DFT results

HSE06 on r2SCAN geometries gives an In atom (bonded to 6 O; 3.92 Å from the defect) at interstitial H (charge -1; as a hydroxyl; nearest metals Zn at 2.2 Å, Zn at 2.3 Å, In at 2.5 Å, In at 2.6 Å and In at 2.7 Å) in amorphous phase of InGaZnO4 (270 K/ps quench) (remark: such values missed their lab check, which had only other elements; a learned potential made the glass; metals trap two of the electrons, and in HSE06 such forms are almost never as stable as charge +1; includes a lasting rearrangement of the glass) a quadrupole coupling C_Q of ¹¹⁵In of -184 MHz.